First-principles data

| Formula | Space group | System | Theory | Remark | Result |
|---|---|---|---|---|---|
| TiGeSb | - | film, in (100) orientation,, ~7 Å thick, outermost Sb replaced by Sn | DFT (PBEsol) | - | average nearest-neighbor distance ⟨dNN⟩ 2.685 Å; thickness d from the bottommost to the topmost atom 5.650 Å; nearest-neighbour distance from a substitution site to the rest of the slab 2.920 Å |
| hexagonal Ru2B3 | P63/mmc, No. 194 | (10-10) facet, 5.0 Å thin film | DFT (PBEsol) | - | average nearest-neighbor distance ⟨dNN⟩ 1.970 Å; extent of the slab's atomic coordinates along the surface normal 3.125 Å; minimum atomic pair distance r_min 1.749 Å |
| skippenite (Bi2Se2Te) | R-3m | sheet, 3 layers | r2SCAN+D3(BJ) | - | average nearest-neighbor distance ⟨dNN⟩ 2.940 Å; thickness d from the bottommost to the topmost atom 27.16 Å; mean layer spacing 9.954 Å |
| tetragonal NiCoFe | I4mm, No. 107 | (100) facet, 3.7 Å thin film | DFT (PBEsol) | - | average nearest-neighbor distance ⟨dNN⟩ 2.320 Å; extent of the slab's atomic coordinates along the surface normal 2.357 Å; minimum atomic pair distance r_min 2.198 Å |
| ScGaMgO4 | R3m | (11-20) surface, 5.0 Å film | DFT (PBE) | - | average nearest-neighbor distance ⟨dNN⟩ 1.943 Å; extent of the slab's atomic coordinates along the surface normal 3.673 Å; minimum atomic pair distance r_min 1.866 Å |
| trigonal Cu2Au | P-3m1, No. 164 | (11-20) facet, 5.6 Å thin film | DFT (PBE) | - | average nearest-neighbor distance ⟨dNN⟩ 2.501 Å; extent of the slab's atomic coordinates along the surface normal 4.274 Å; minimum atomic pair distance r_min 2.428 Å |
| NiCu6 | C2/m | (100) surface, 4.2 Å film | DFT (PBE) | - | average nearest-neighbor distance ⟨dNN⟩ 2.478 Å; extent of the slab's atomic coordinates along the surface normal 3.334 Å; minimum atomic pair distance r_min 2.450 Å |
| IrO2 | P42/mnm | (001) surface, 7.9 Å film | DFT (PBEsol) | - | average nearest-neighbor distance ⟨dNN⟩ 1.914 Å; extent of the slab's atomic coordinates along the surface normal 6.304 Å; minimum atomic pair distance r_min 1.881 Å |
| monoclinic Pt3SSe5 | Cm, No. 8 | 2D sheet, layer count 1 | PBE+D3(BJ) | - | average nearest-neighbor distance ⟨dNN⟩ 2.476 Å; thickness d from the bottommost to the topmost atom 2.766 Å; length of lattice vector a 3.673 Å; b lattice parameter 19.09 Å |
| HfZrO4 | Pmmn | (100) surface, 5.4 Å film | DFT (PBE) | - | average nearest-neighbor distance ⟨dNN⟩ 2.064 Å; extent of the slab's atomic coordinates along the surface normal 3.996 Å; minimum atomic pair distance r_min 2.028 Å |
| TiSe | Pnma | (100) surface, 12.8 Å film | DFT (PBEsol) | doubtful: the cells may differ in a second way, such as a distortion that only some of them made, so their differences needn't come from the stated change | average nearest-neighbor distance ⟨dNN⟩ 2.534 Å; extent of the slab's atomic coordinates along the surface normal 12.46 Å; minimum atomic pair distance r_min 2.497 Å |
| LiI | - | film, in (110) orientation,, ~10 Å thick, outermost Li replaced by Ag | DFT (PBEsol) | - | average nearest-neighbor distance ⟨dNN⟩ 2.875 Å; thickness d from the bottommost to the topmost atom 8.608 Å; nearest-neighbour distance from a substitution site to the rest of the slab 2.828 Å |
| trigonal ordered GaP0.5Sb0.5 | P3m1, No. 156 | (11-20) facet, 4.1 Å thin film | DFT (PBEsol) | - | average nearest-neighbor distance ⟨dNN⟩ 2.369 Å; extent of the slab's atomic coordinates along the surface normal 2.958 Å; minimum atomic pair distance r_min 2.291 Å |
| BiSbI3Br3 | - | 2D sheet | DFT (PBE) | - | average nearest-neighbor distance ⟨dNN⟩ 2.931 Å; thickness d from the bottommost to the topmost atom 3.753 Å; length of lattice vector a 7.508 Å; b lattice parameter 7.516 Å; average bond length from I to its 2 closest atoms 3.076 Å; average bond length from Br to its 2 closest atoms 2.892 Å |
| orthorhombic In4Cu | Ccce, No. 68 | (110) facet, 8.2 Å thin film | DFT (PBEsol) | - | average nearest-neighbor distance ⟨dNN⟩ 2.587 Å; extent of the slab's atomic coordinates along the surface normal 6.490 Å; minimum atomic pair distance r_min 2.564 Å |
| trigonal ZrHf2CN2 | P-3m1, No. 164 | (10-10) facet, 11.3 Å thin film | DFT (PBE) | - | average nearest-neighbor distance ⟨dNN⟩ 2.178 Å; extent of the slab's atomic coordinates along the surface normal 9.915 Å; minimum atomic pair distance r_min 2.027 Å |